Q: What does rev-vdW-DF2 give for CoCl* on Al/Co-terminated CoAl(110) precovered with 3.3 CH₃CH(CH₂)CH₃/nm² (0.91 nm² surface supercell)?
A: The shortest Co-Co bond length at the adsorbate/surface interface is 2.24 Å, the nearest surface Al distance from adsorbate Co is 2.59 Å and the Co–Cl bond length in the adsorbate is 2.13 Å.